Computed values

According to PBE0, Ag₂Cu₂TiTe₄ [I-42m, no. 121] has a bulk elastic modulus of 42 GPa.
According to DFT-PBEsol, ordered In₀.₆Ga₀.₂Al₀.₂P [Cm, no. 8] has a bulk elastic modulus of 74 GPa.
At the PET-MAD-S 1.6 (machine-learned potential) level, Pt₆CdAg₃ [Pm, no. 6] shows a bulk elastic modulus of 167 GPa.
According to DFT-PBEsol, CaMo2O4 [I41/amd] has a bulk elastic modulus of 157 GPa.